compound	system	method	remark	lower limit of log10 of the uptake rate on TiN(100) over that on SiO2 (250 °C)	lower limit of log10 of the uptake rate on TiN(100) over that on SiO2 (400 °C)	lower limit of log10 of the uptake rate on TiN(100) over that on SiO2 (550 °C)	upper limit of log10 of the uptake rate on TiN(100) over that on SiO2 (250 °C)	upper limit of log10 of the uptake rate on TiN(100) over that on SiO2 (400 °C)	upper limit of log10 of the uptake rate on TiN(100) over that on SiO2 (550 °C)
bare TiN(100) versus amorphous SiO$_{2}$ with 4.1 OH per nm²	initial uptake of MoOF4 after the inhibitor acetylacetone (enol) (100 Pa; a full layer wherever it stays), p$_{precursor}$ = 10 Pa	transition-state theory on rev-vdW-DF2//r2SCAN+rVV10 (no better than guessing on published processes)	this method missed its lab check on sticking probabilities; first steps on ideal surfaces, not a film's selectivity; one patch of a glass that a learned potential made; the limits are for a further step that takes 1 s or no time; the slab has a lower form; this approach missed its lab check on selectivity; uptake on TiN(100) may be too low	-9.1	-9.7	-10.3	0.7	-6.7	-5.6